Computed values

* gas-phase reaction SiBr4 + CH3SH → SiBr3SCH3 + HBr: ωB97X-D3(BJ) d(Si-Br) for the reacting bond of reactant 1 2.18 Å, Mayer's bond order for the reacting silicon-bromine bond in the first-listed reactant 1.26, Hirshfeld charge q_Si in reactant 1 0.25 e, length of the reacting H–S bond in the second reactant 1.34 Å, H-S Mayer BO (reacting bond, reactant 2) 0.98
* 4H-carborundum, Si antisite on the C site adjacent to a vacant C site (Si_C–Va_C), on the quasi-cubic site of C and the quasi-cubic site of C, net spin 1 μB at charge -1 and 0 μB at charge -2: r2SCAN + one-dimensional multiphonon theory with HSE06 coupling (remark: the same atoms are lower as another defect; it has rearranged away from the named sites; the carrier changes its orbital on the way; one vibration describes it poorly; such values missed their lab check badly, and real capture can be far faster) direct non-radiative multiphonon capture cross-section for electrons at 300 K, defect initially in charge state -1 2.7e-22 cm²
* amorphous In-Ga oxide (In:Ga = 3:1), Ga atom (bonded to 6 O; 2.46 Å from the defect) at interstitial H (charge +1; as a hydroxyl; nearest metals Ga at 2.5 Å, In at 2.5 Å, Ga at 2.7 Å, In at 2.7 Å and Ga at 3.0 Å): LAK on r2SCAN geometries (remark: such values missed their lab check; a learned potential made the glass; includes a lasting rearrangement of the glass) nuclear quadrupole coupling constant C_Q of ⁷¹Ga 17.9 MHz
* wurtzite GaN (P63mc), Si on Ga's site next to a vacancy of Ga, charge -2, C1 symmetry, local vibrational mode: the 3rd highest of 6 found about its light atoms, mainly a stretch of N-Si: r2SCAN (remark: the defect has a further local mode, which wasn't calculated; may lie within the host's longitudinal optical band) normalized kinetic energy distribution (KED) weight in the mode for a neighboring N atom 1.80 Å away from the defect's Si 0.34, mode kinetic energy fraction on the defect Si 0.13, normalized kinetic energy distribution (KED) weight in the mode for a neighboring N atom 1.79 Å away from the defect's Si 0.08, kinetic energy distribution (KED) fraction for one nitrogen atom in the vicinity of the defect 0.06
* α-quartz silicon dioxide, substitutional F on the O site adjacent to a vacant O site (F_O–Va_O), net spin 1 μB at charge 0 and 0 μB at charge -1, in a metastable form at charge -1: HISS + one-dimensional multiphonon theory with HSE06 coupling (remark: such values missed their lab check badly, and real capture can be far faster) direct non-radiative multiphonon capture cross-section for electrons at 300 K, defect initially in charge state 0 1.4e-16 cm²
* hexagonal La2O3 (P-3m1), Ge on La's site next to Zr on La's site, charge +2, atom: Ge with 4 O at 1.76 to 1.81 Å, part of the defect: HSE06 ΔSCF on r2SCAN geometries (remark: such values missed their lab check) ΔE_B(Ge 2p) relative to Ge_La (q = +1) 0.02 eV
* amorphous Ga-Zn oxide (Ga:Zn = 1:1), O atom (neighbours Ga at 1.83 Å (which has 4 O), Zn at 1.96 Å (4 O), Zn at 2.10 Å (5 O), Zn at 2.19 Å (3 O); 2.8 Å from the defect) at interstitial H (charge -1; as H on metal; nearest metals Zn at 1.6 Å, Zn at 1.6 Å, Ga at 2.7 Å, Ga at 3.0 Å and Ga at 3.4 Å): LAK on r2SCAN geometries (remark: such values missed their lab check; a learned potential made the glass; usually not the lowest form at this charge; includes a lasting rearrangement of the glass) electric quadrupole coupling constant C_Q of the O-17 nucleus 2.36 MHz, asymmetry parameter of the nuclear quadrupole interaction 0.60
* the reaction SiHI2* → SiI2* + H* on Ru/Si-terminated CsCl-type RuSi(110) precovered with 14.4 F per nm², 0.97 nm² cell: r2SCAN+rVV10//rev-vdW-DF2 (remark: the same calculation in rev-vdW-DF2 missed its lab check on clean surfaces' barriers; the layer has a lower arrangement that the search missed; the surface itself rearranges; the layer rearranges into a lower form than its reference; the search may have missed a lower arrangement of the layer; may include a further rebuilding of the surface; the layer is metastable; only an estimate, as no saddle converged) transition-state energy relative to that on the clean surface, both referenced to the gas phase 1.67 eV